Calculated properties

* Ba3La4Se9 (R3): r2SCAN+D3(BJ)-ATM electron effective mass 1.21 m_e